DFT results

Formula	Symmetry	Theory	ΔH$_{f}$ [eV per atom]	lab value
CaNdGa3O7	P21	HSE06	-2.51	-
BeSO$_{4}$	R$\bar{3}$	r2SCAN+rVV10	-1.98	BeSO4 (α, I-4): formation enthalpy -288.05 kcal/mol (298 K)
Pb$_{3}$Sn$_{7}$O$_{20}$	Cmmm	r²SCAN	-1.58	-
Na$_{2}$AuAs	Cmcm	r²SCAN	-0.59	-
Ba$_{8}$Au$_{9}$Bi$_{9}$	P6$_{3}$mc	r²SCAN	-0.82	-
ReTe$_{3}$	I4mm	r2SCAN+rVV10	-0.01	-
Pt2FeGa	P21	r²SCAN	-0.44	-
MnIn2O4	Imma	r2SCAN+U	-1.91	-
LiB$_{2}$	P6/mmm	r²SCAN	-0.02	-
LiCuO$_{2}$	P2$_{1}$/m	r2SCAN+U+rVV10	-1.23	-
HgGe$_{10}$	P6/mmm	r2SCAN+rVV10	0.06	-
YBiSe3	R3m	r2SCAN+rVV10	-1.28	-
KSnP	P6$_{3}$mc	r²SCAN	-0.46	-
CaGa$_{25}$SnAs$_{27}$	R3m	r2SCANh	-0.46	-
spinel CdIn$_{2}$Se$_{4}$	Fd$\bar{3}$m	r2SCAN+rVV10	-0.71	-
Ca$_{4}$Bi$_{2}$S$_{7}$	R$\bar{3}$m	HSE06+D3	-1.67	-